Computed values

LDA predicts that the point defect V_Al⁰ in a sheet of AlCl3 (32-atom simulation cell) has a net spin moment of the cell of 1 μB and a largest spin moment on one atom of 0.472 μB.
LDA predicts that the (100) surface of WIrO4 in P-421m (4.6 Å film) (remark: doubtful: it includes the strain energy of another functional's geometry) has a surface energy of 1.73 J/m2.
PBE predicts that Sc2TiN3 in Immm, No. 71 has a volume of 10.8 Å³/atom.
LDA gives the point defect S_W⁰ in 2H-WS2 (supercell size: 24 atoms, chemical potential limit: W-rich) (remark: doubtful: it includes the strain energy of another functional's geometry) a formation energy of 7.07 eV.
MS2 gives a two-dimensional structure of Zr2PtSe2S4 a mean electron effective mass of 0.77 m_e.
LDA gives the point defect Si_P in TiPBr in P3m1, No. 156 (1 out of 9) (remark: doubtful: the moment doesn't fit the electron count, so bands are partly filled on this k-mesh) a theoretical widest gap near the Fermi level of 0.717 eV and a theoretical gap between filled and empty levels of 0.000 eV.
PET-MAD-S 1.6+D3(BJ) (machine-learned potential) gives ordered InOCl0.5Br0.5 in Pmm2, No. 25 a volume of 20.2 Å³/atom.
LDA predicts that the (100) TiGeSi surface in Fdd2, No. 43 (film thickness 3.7 Å) has a density of states within about 0.4 eV of the Fermi level of 0.746 states/eV per atom.